Sc5In3 (P4/mmm) by DFT-LDA -> N(E) within ~0.2 eV of E_F 1.051 states/eV per atom
intermetallic CrRu₂Ir₆ (C2/m) by r2SCAN+rVV10 -> N(E) within ~0.2 eV of E_F 0.862 states/eV per atom